[r2SCAN meta-GGA] orthorhombic ordered MgS0.25Te0.75 (space group Amm2): enthalpy of formation = -1.17 eV atom⁻¹
[HSE06 hybrid DFT] tetragonal Y2Ni3P4 (space group P-4m2) (remark: doubtful: it includes the strain energy of another functional's geometry): enthalpy of formation = -1.16 eV atom⁻¹
[DFT (PBEsol)] orthorhombic Ga3AsSb2 (space group Imm2): enthalpy of formation = -0.17 eV atom⁻¹
[rVV10] rhombohedral ZrS2 (space group R-3m): lowest optical phonon frequency at Γ (imaginary shown as negative) = 139.6 cm^-1, orientation-averaged phonon thermal conductivity at 300 K = 8.415 W/(m·K), lattice thermal conductivity perpendicular to the c axis at 300 K = 11.42 W/(m·K), directionally averaged lattice thermal conductivity at 300 K without isotope scattering = 8.517 W/(m·K); vs expt.: ZrS2 (P-3m1): thermal conductivity = 2.22 W/(m K)